Calculated properties

Task: estimate the PET-OMAD-S (machine-learned potential) result for CuIn₆Sb₂ (P-6).
Answer: energy per atom referenced to the P-62m-ordered phase with 50% unlike pairs 23.27 meV/atom